First-principles data

PBEsol predicts that AlGa3P2As2 (P3m1) (at 4 GPa) (remark: without LO-TO splitting) has a highest phonon wavenumber at q = 0 (without LO–TO splitting) of 446 cm⁻¹. r2SCAN gives trigonal Si6GeC5 (No. 157) (+1.5% shear, axes [1-100] and [0001]) (remark: without LO-TO splitting) a highest phonon wavenumber at q = 0 (without LO–TO splitting) of 814 cm⁻¹. LDA gives orthorhombic NbNi2 intermetallic (No. 63) ((001) in-plane biaxial strain of -0.8%) a mean density of states in a window of roughly ±0.2 eV centred on EF of 0.684 states/eV per atom. HSE06 predicts that monoclinic gallium copper oxide GaCuO2 (No. 12) has a computed VBM–CBM gap of 2.4 eV. Experimentally, GaCuO2 (phase not stated) has an optical gap of 3.6 eV (direct absorption edge, at F and L points).